Crystal & Case & Theory & Remark & Activation energy relative to an intermediate [eV] & Energy of the transition state with respect to the infinitely separated reactants [eV] & Backward barrier from a reaction intermediate [eV] \\
\hline
α-cristobalite SiO$_2$(101) with 4.9 NH$_2$ per nm² & etch step (*O)SiF3 + HF(g) + NH3(g) → *OH + NH3(g) + SiF4(g) (HF breaking the last Si-O back bond, with NH3 as the proton's relay; once the site has reacted with 2 HF), 1.63 nm² cell & HSE06-D3(BJ)//r2SCAN+rVV10 & r2SCAN+rVV10 missed its lab check on barriers; the surface is metastable, as it has a lower form & 0.71 & -0.72 & 0.69 \\